Simulation summary

RbKNaLiTe2 (Pmm2) was studied in DFT-HSE06, where its energy of mixing from K2NaLiTe2 and Rb2NaLiTe2 in the P-4m2 structure equals 3.039 meV/atom.
Rb3KNa2Li2Te4 (Fmm2, #42) was studied in WC (remark: doubtful: it includes the strain energy of another functional's geometry), where its energy of mixing from K2NaLiTe2 and Rb2NaLiTe2 in the P-4m2 structure equals 1.613 meV/atom.